When monoclinic Al₂NP (Cm) is calculated with HSE06, the ΔHf is -0.88 eV/atom.

When monoclinic AgPdAuSn₄ (P2/m) is calculated with r2SCAN, the N(E) within ~0.4 eV of EF is 0.361 states/eV per atom and the ΔE_mix vs. R3̄m Pd₂AuSn₄ and R3̄m Ag₂AuSn₄ is 8.767 meV/atom.